Simulation summary

Compound  Symmetry  Method  Result
Pd2 Sc1 Si3  #12  r2SCAN meta-GGA  mean interband ε2 from 800 to 2500 nm 28
Ir1 O6 Rh1 Sr2  #12  r2SCAN meta-GGA  mean Bader basin volume (Sr) 14.6 Å³; mean Bader basin volume (Rh) 11.6 Å³; mean Bader basin volume (Ir) 12.2 Å³; mean Bader basin volume (O) 11.5 Å³
Ra3 S7 Zr2  #139  r2SCAN+rVV10 shifted to the HSE06 gap  computed onset above band gap 0.28 eV; onset of direct absorption at 10 per μm 2.52 eV; direct absorption at 589 nm 1.4 per μm; efficiency of an ideal solar cell 0.5 μm thick by direct absorption 20.4 %
Al1 Ni1 Y1  #189  r2SCAN meta-GGA  reflectance (450 nm) 55 %; reflectance (550 nm) 56 %; reflectance (633 nm) 52 %; reflectance (650 nm) 51 %
Ag2 Al7 Ca1 Sr2  #166  r2SCAN meta-GGA  bulk modulus 63 GPa
F6 Fe1 Pa1  #71  r2SCAN+U  mean Bader basin volume (Fe) 9.7 Å³; mean Bader basin volume (Pa) 18.4 Å³; mean Bader basin volume (F) 17.2 Å³
SnAs4Se7  P-3m1  r2SCAN+rVV10  bulk modulus 41 GPa
Cu1 P2 Rb5  #166  r2SCAN+rVV10  mean Bader charge (Rb) 0.70 e; mean Bader charge (Cu) -0.20 e; mean Bader charge (P) -1.64 e